{"formula": "RbCuZrSe3", "sg": "P21/m", "xc": "r²SCAN+rVV10", "effective mass of electrons along the crystallographic b axis [m₀]": 0.30, "electron mass in a direction 4° away from the perpendicular to the b–c plane [m₀]": 1.7, "effective mass m_n* for electrons 4° away from the c axis [m₀]": 5.5}
{"formula": "Mg2In3TiS8", "sg": "R-3m, no. 166", "xc": "r²SCAN", "in-plane electron effective mass m*_ab [m₀]": 1.6, "electron effective mass along c [m₀]": 0.52}
{"formula": "CdGaAlSe3S", "sg": "P1, no. 1", "xc": "r²SCAN+rVV10", "effective electron mass at 12° to the ab-plane normal [m₀]": 0.28, "conduction-band effective mass normal to that direction [m₀]": 0.20}
{"formula": "Sr2Cu2FeAlO7", "sg": "Ima2, no. 46", "xc": "r²SCAN+U", "electron effective mass along c [m₀]": 2.6, "effective mass of electrons along the crystallographic b axis [m₀]": 2.8}
{"formula": "YPoBr", "sg": "Pmmn, no. 59", "xc": "r²SCAN+rVV10", "effective mass of electrons along the crystallographic b axis [m₀]": 0.50, "electron effective mass along the a axis [m₀]": 0.84, "electron effective mass along c [m₀]": 1.6}
{"formula": "Na3Sc3TeS8", "sg": "R-3m, no. 166", "xc": "r²SCAN", "in-plane electron effective mass m*_ab [m₀]": 0.99, "electron effective mass along c [m₀]": 1.8}
{"formula": "Ba3Bi2TeO9", "sg": "P-3c1", "xc": "r²SCAN", "in-plane electron effective mass m*_ab [m₀]": 0.43, "electron effective mass along c [m₀]": 1.7}
{"formula": "CsLiSrBr4", "sg": "P21/m, no. 11", "xc": "r²SCAN+rVV10", "effective mass of electrons along the crystallographic b axis [m₀]": 0.35, "effective mass m_n* for electrons 2° away from the c axis [m₀]": 0.36, "electron mass in a direction 2° away from the perpendicular to the b–c plane [m₀]": 0.43}
{"formula": "Cs2BaPu2O7", "sg": "I4/mmm, no. 139", "xc": "r²SCAN", "in-plane electron effective mass m*_ab [m₀]": 17}
{"formula": "Cs2Ag2ZrTe4", "sg": "C222, no. 21", "xc": "r²SCAN+rVV10", "electron effective mass along the a axis [m₀]": 0.46, "electron effective mass along c [m₀]": 0.67, "effective mass of electrons along the crystallographic b axis [m₀]": 0.89}
{"formula": "CuFeCm2O6", "sg": "P21/c, no. 14", "xc": "r²SCAN+U", "effective mass of electrons along the crystallographic b axis [m₀]": 1.7, "effective electron mass at 3° to the ab-plane normal [m₀]": 2.0, "electron effective mass at 3° from the a axis [m₀]": 2.6}
{"formula": "TlHgI", "sg": "P4/nmm, no. 129", "xc": "r²SCAN+rVV10", "in-plane electron effective mass m*_ab [m₀]": 0.20, "electron effective mass along c [m₀]": 0.18}
{"formula": "K3Tb2SbTe6", "sg": "C2/m, no. 12", "xc": "r²SCAN+rVV10", "effective electron mass at 4° to the ab-plane normal [m₀]": 0.90, "electron effective mass at 4° from the a axis [m₀]": 1.5, "effective mass of electrons along the crystallographic b axis [m₀]": 2.8}
{"formula": "Mg2AuInS4", "sg": "I-42m, no. 121", "xc": "r²SCAN", "in-plane electron effective mass m*_ab [m₀]": 0.21, "electron effective mass along c [m₀]": 0.24}
{"formula": "HgNbI6", "sg": "C2/m", "xc": "r²SCAN+rVV10", "effective mass m_n* for electrons 13° away from the c axis [m₀]": 1.0, "conduction-band effective mass normal to that direction [m₀]": 2.3}
{"formula": "Na2BaS2", "sg": "P-3m1, no. 164", "xc": "r²SCAN+rVV10", "in-plane electron effective mass m*_ab [m₀]": 0.54, "electron effective mass along c [m₀]": 1.5}
{"formula": "PtSnS", "sg": "Pca21, no. 29", "xc": "r²SCAN", "electron effective mass along c [m₀]": 0.19, "electron effective mass along the a axis [m₀]": 0.24, "effective mass of electrons along the crystallographic b axis [m₀]": 0.32}
{"formula": "NaIn2SbO6", "sg": "R3, no. 146", "xc": "r²SCAN", "in-plane electron effective mass m*_ab [m₀]": 0.26, "electron effective mass along c [m₀]": 0.28}
{"formula": "KNaThF6", "sg": "P-3, no. 147", "xc": "r²SCAN", "in-plane electron effective mass m*_ab [m₀]": 7.3}
{"formula": "CsScSnF6", "sg": "P3", "xc": "r²SCAN", "in-plane electron effective mass m*_ab [m₀]": 1.3, "electron effective mass along c [m₀]": 1.9}
{"formula": "Zn2RuCl8", "sg": "P-1, no. 2", "xc": "r²SCAN+rVV10", "electron mass in a direction 4° away from the perpendicular to the b–c plane [m₀]": 5.5, "electron effective mass along an axis tilted 4 degrees from [01−1] [m₀]": 10}
{"formula": "CoOs(NH3)6(SCN)6", "sg": "P-1, no. 2", "xc": "r²SCAN+rVV10", "electron effective mass along an axis tilted 18 degrees from [11−1] [m₀]": 27}
{"formula": "KLi2NbSe4", "sg": "I-42m, no. 121", "xc": "r²SCAN+rVV10", "in-plane electron effective mass m*_ab [m₀]": 2.3, "electron effective mass along c [m₀]": 0.87}
{"formula": "chalcopyrite MgSiAs2", "xc": "r²SCAN", "in-plane electron effective mass m*_ab [m₀]": 0.34, "electron effective mass along c [m₀]": 0.41}